At the HSE06 (relaxed in HSE06) level, N on O's site in amorphous In-Ga oxide (In:Ga = 1:1) (at an O site originally bonded to Ga at 1.81 Å, In at 2.05 Å, In at 2.21 Å) (remark: a learned potential made the glass; not checked against measurements, and a related check on crystals missed; one site in one model) shows a reaction energy ΔE for V_O (charge 0) + ½N2 → filled site (charge -1) with EF at the conduction band minimum (negative if favourable) of 1.10 eV and a reaction energy ΔE for V_O (charge +2) + ½N2 → filled site (charge -1) with EF at the conduction band minimum (negative if favourable) of 0.91 eV.